Within PBEsol, with HSE06's band energies, Be1 Cd1 S2 (No. 33) is found to have an acoustic phonons' share of the holes' resistance, to the nearest 5% of 10 %, a momentum relaxation time of holes of 21 fs, a hole mobility from full matrix elements, along the best axis of 56 cm²/(V s), a size of the Seebeck coefficient with 10¹⁸ holes per cm³, by that model of 480 μV/K, a holes' density-of-states mass on HSE06's bands of 1.10 mₑ and a weighted hole mobility, the mobility times the density-of-states mass to the power 3/2 of 41 cm²/(V s).
geikielite (MgTiO3) (R-3) was studied in PBEsol, with HSE06's band energies, where its acoustic phonons' share of the holes' resistance, to the nearest 5% equals 15 %, its momentum relaxation time of holes equals 6 fs, its hole mobility along c, where the crystal is tetragonal, trigonal or hexagonal equals 2 cm²/(V s), its hole mobility from full matrix elements, along the best axis equals 3 cm²/(V s), its size of the Seebeck coefficient with 10¹⁸ holes per cm³, by that model equals 750 μV/K and its holes' density-of-states mass on HSE06's bands equals 12.69 mₑ.
Within PBEsol, with HSE06's band energies, InAlO3 (P63/mmc) is found to have an acoustic phonons' share of the holes' resistance, to the nearest 5% of 10 %, a momentum relaxation time of holes of 10 fs, a hole mobility along c, where the crystal is tetragonal, trigonal or hexagonal of 15 cm²/(V s), a hole mobility from full matrix elements, along the best axis of 15 cm²/(V s), a size of the Seebeck coefficient with 10¹⁸ holes per cm³, by that model of 660 μV/K and a holes' density-of-states mass on HSE06's bands of 5.84 mₑ.
MgCd2S3 (Cmc21) was studied in PBEsol, with HSE06's band energies, where its acoustic phonons' share of the holes' resistance, to the nearest 5% equals 15 %, its momentum relaxation time of holes equals 16 fs, its hole mobility from full matrix elements, along the best axis equals 19 cm²/(V s), its size of the Seebeck coefficient with 10¹⁸ holes per cm³, by that model equals 560 μV/K, its holes' density-of-states mass on HSE06's bands equals 1.89 mₑ and its weighted hole mobility, the mobility times the density-of-states mass to the power 3/2 equals 44 cm²/(V s).
Ag1 In1 Te4 Zn2 (No. 121) was studied in PBEsol, with HSE06's band energies, where its acoustic phonons' share of the holes' resistance, to the nearest 5% equals 5 %, its momentum relaxation time of holes equals 60 fs, its hole mobility along c, where the crystal is tetragonal, trigonal or hexagonal equals 170 cm²/(V s), its hole mobility from full matrix elements, along the best axis equals 230 cm²/(V s), its size of the Seebeck coefficient with 10¹⁸ holes per cm³, by that model equals 380 μV/K and its holes' density-of-states mass on HSE06's bands equals 0.40 mₑ.
tolovkite (IrSbS) (No. 198) was studied in PBEsol, with HSE06's band energies, where its acoustic phonons' share of the holes' resistance, to the nearest 5% equals 5 %, its momentum relaxation time of holes equals 55 fs, its hole mobility from full matrix elements, along the best axis equals 210 cm²/(V s), its size of the Seebeck coefficient with 10¹⁸ holes per cm³, by that model equals 490 μV/K, its holes' density-of-states mass on HSE06's bands equals 1.49 mₑ and its weighted hole mobility, the mobility times the density-of-states mass to the power 3/2 equals 380 cm²/(V s).
Within PBEsol, with HSE06's band energies, CsErS2 (R-3m) is found to have an acoustic phonons' share of the holes' resistance, to the nearest 5% of 0.00 %, a momentum relaxation time of holes of 8 fs, a hole mobility along c, where the crystal is tetragonal, trigonal or hexagonal of 4 cm²/(V s), a hole mobility from full matrix elements, along the best axis of 21 cm²/(V s), a size of the Seebeck coefficient with 10¹⁸ holes per cm³, by that model of 520 μV/K and a holes' density-of-states mass on HSE06's bands of 1.79 mₑ.
Mg2Al2Se4S (P-3m1) was studied in PBEsol, with HSE06's band energies, where its acoustic phonons' share of the holes' resistance, to the nearest 5% equals 0.00 %, its momentum relaxation time of holes equals 13 fs, its hole mobility along c, where the crystal is tetragonal, trigonal or hexagonal equals 0.0 cm²/(V s), its hole mobility from full matrix elements, along the best axis equals 39 cm²/(V s), its size of the Seebeck coefficient with 10¹⁸ holes per cm³, by that model equals 430 μV/K and its holes' density-of-states mass on HSE06's bands equals 1.18 mₑ.
Within PBEsol, with HSE06's band energies, As1 Cd1 P1 (No. 24) is found to have an acoustic phonons' share of the holes' resistance, to the nearest 5% of 5 %, a momentum relaxation time of holes of 36 fs, a hole mobility from full matrix elements, along the best axis of 130 cm²/(V s), a size of the Seebeck coefficient with 10¹⁸ holes per cm³, by that model of 480 μV/K, a holes' density-of-states mass on HSE06's bands of 0.86 mₑ and a weighted hole mobility, the mobility times the density-of-states mass to the power 3/2 of 88 cm²/(V s).
chalcopyrite BeSnP$_{2}$ was studied in PBEsol, with HSE06's band energies, where its acoustic phonons' share of the holes' resistance, to the nearest 5% equals 10 %, its momentum relaxation time of holes equals 100 fs, its hole mobility along c, where the crystal is tetragonal, trigonal or hexagonal equals 380 cm²/(V s), its hole mobility from full matrix elements, along the best axis equals 450 cm²/(V s), its size of the Seebeck coefficient with 10¹⁸ holes per cm³, by that model equals 380 μV/K and its holes' density-of-states mass on HSE06's bands equals 0.46 mₑ.
Ga2 Mg2 S1 Se4 (No. 164) was studied in PBEsol, with HSE06's band energies, where its acoustic phonons' share of the holes' resistance, to the nearest 5% equals 0.00 %, its momentum relaxation time of holes equals 12 fs, its hole mobility along c, where the crystal is tetragonal, trigonal or hexagonal equals 0.0 cm²/(V s), its hole mobility from full matrix elements, along the best axis equals 35 cm²/(V s), its size of the Seebeck coefficient with 10¹⁸ holes per cm³, by that model equals 430 μV/K and its holes' density-of-states mass on HSE06's bands equals 1.15 mₑ.
Be1 Hg1 Se2 (No. 122) was studied in PBEsol, with HSE06's band energies, where its acoustic phonons' share of the holes' resistance, to the nearest 5% equals 5 %, its momentum relaxation time of holes equals 20 fs, its hole mobility along c, where the crystal is tetragonal, trigonal or hexagonal equals 54 cm²/(V s), its hole mobility from full matrix elements, along the best axis equals 54 cm²/(V s), its size of the Seebeck coefficient with 10¹⁸ holes per cm³, by that model equals 460 μV/K and its holes' density-of-states mass on HSE06's bands equals 0.78 mₑ.
Within PBEsol, with HSE06's band energies, ordered Mg$_{0.25}$Cd$_{0.75}$Se (No. 121) (carriers: holes) is found to have an acoustic phonons' share of the holes' resistance, to the nearest 5% of 10 % and a holes' density-of-states mass on HSE06's bands of 1.18 mₑ.
Ag1 Lu1 Te2 (No. 156) (carriers: holes) was studied in PBEsol, with HSE06's band energies, where its acoustic phonons' share of the holes' resistance, to the nearest 5% equals 0.00 % and its holes' density-of-states mass on HSE06's bands equals 0.30 mₑ.
Within PBEsol, with HSE06's band energies, Ga1 P1 is found to have an acoustic phonons' share of the holes' resistance, to the nearest 5% of 30 %, a momentum relaxation time of holes of 70 fs, a hole mobility from full matrix elements, along the best axis of 250 cm²/(V s), a size of the Seebeck coefficient with 10¹⁸ holes per cm³, by that model of 430 μV/K, a holes' density-of-states mass on HSE06's bands of 0.88 mₑ and a weighted hole mobility, the mobility times the density-of-states mass to the power 3/2 of 210 cm²/(V s).
cubic AlP was studied in PBEsol, with HSE06's band energies, where its acoustic phonons' share of the holes' resistance, to the nearest 5% equals 35 %, its momentum relaxation time of holes equals 41 fs, its hole mobility from full matrix elements, along the best axis equals 100 cm²/(V s), its size of the Seebeck coefficient with 10¹⁸ holes per cm³, by that model equals 510 μV/K, its holes' density-of-states mass on HSE06's bands equals 1.57 mₑ and its weighted hole mobility, the mobility times the density-of-states mass to the power 3/2 equals 210 cm²/(V s).